[r²SCAN+rVV10] monoclinic C6H4BCl3N2Se (C2/m): average atomic basin volume of carbon from Bader analysis = 10.4 Å3, average atomic basin volume of hydrogen from Bader analysis = 6.1 Å3, average atomic basin volume of boron from Bader analysis = 2.1 Å3, average atomic basin volume of nitrogen from Bader analysis = 14.3 Å3, average atomic basin volume of selenium from Bader analysis = 21.9 Å3, average atomic basin volume of chlorine from Bader analysis = 30.1 Å3
[r²SCAN+rVV10] triclinic C13H10F2N2O3 (P-1): heat of formation = -0.37 eV/atom
[r²SCAN+U] tetragonal MnLaO4 (I41/amd): incompressibility = 112 GPa
[r2SCAN] TiZnGaAl (Pmmm): perceptual lightness L* = 77, a* (CIELAB colour) = -4, color parameter b* = 2, CIELAB chroma = 4
[r²SCAN+U] CaFeV(P2O7)2 (P1): mean Bader effective charge QB of Ca = 1.67 e, mean Bader effective charge QB of Fe = 2.08 e, mean Bader effective charge QB of V = 2.09 e, mean Bader effective charge QB of P = 3.88 e, mean Bader effective charge QB of O = -1.53 e
[r2SCAN] monoclinic InAu8Pd2 (C2/m): shortest Pd–Au bond length = 2.82 Å, dNN(Au–Au) = 2.86 Å, shortest Au–In bond length = 2.90 Å
[r2SCAN] monoclinic Sn4Pt2Ba3 (C2/m): intensity reflection coefficient at 450 nm = 44 %, intensity reflection coefficient at 550 nm = 43 %, intensity reflection coefficient at 633 nm = 45 %, intensity reflection coefficient at 650 nm = 45 %
[r2SCAN] tetragonal Ir4EuB4 (P42/n): largest on-site spin moment (sphere-integrated) = 6.62 μ_B